BaSrCrTaO6 (F-43m), at 4 GPa by HSE06 (remark: not the ground state) => lowest optical phonon frequency at Γ (imaginary shown as negative) 82.80 1/cm
Zn₄SeTe₃ (P3m1, no. 156) by PET-OMat-S (machine-learned potential) => lowest optical phonon frequency at Γ (imaginary shown as negative) 32.07 1/cm, isotropic average of the lattice thermal conductivity tensor at 300 K 7.265 W/m-K, κL perpendicular to c at 300 K 7.559 W/m-K, c-axis lattice thermal conductivity at 300 K 6.676 W/m-K, mean κ_lat of the monoisotopic crystal at T = 300 K 7.472 W/m-K
YGaCO (R3̄m, no. 166), [11̄00] axis strained uniaxially by -4.5% by PBEsol => lowest optical phonon frequency at Γ (imaginary shown as negative) 85.85 1/cm, mean clamped-ion dielectric constant 8.343, zero-frequency electronic refractive index (directional average) 2.888
MgAu₂F₈ (C2/m, no. 12) by HSE06+D3(BJ) => lowest optical phonon frequency at Γ (imaginary shown as negative) 33.39 1/cm
TaPd₆Sn (P4/mmm, no. 123) by HISS => lowest optical phonon frequency at Γ (imaginary shown as negative) 91.70 1/cm
BaCdSe₂O₆ (R3̄, no. 148), lattice fixed to that of BaSrSe₂O₆ by r²SCAN => lowest optical phonon frequency at Γ (imaginary shown as negative) 33.28 1/cm
zinc tantalate (P4₂/mnm, no. 136) by MACE-MPA-0 (machine-learned potential) => lowest optical phonon frequency at Γ (imaginary shown as negative) 41.14 1/cm
La₃As₂S (P3̄m1, no. 164) by HSE06 => lowest optical phonon frequency at Γ (imaginary shown as negative) 77.62 1/cm
YFe2SiP (I4mm) by PBEsol => lowest optical phonon frequency at Γ (imaginary shown as negative) 180.6 1/cm
IrRhCdAl (F-43m) by r²SCAN => lowest optical phonon frequency at Γ (imaginary shown as negative) 158.8 1/cm
Ga5AlP2As4 (R3), +3.6% uniaxial strain along [1-100] by GFN1-xTB (tight binding) => lowest optical phonon frequency at Γ (imaginary shown as negative) 54.55 1/cm
SO3 (P21/c), +1.5% shear strain between [001] and [010] by HSE06+D3(BJ) => lowest optical phonon frequency at Γ (imaginary shown as negative) 41.71 1/cm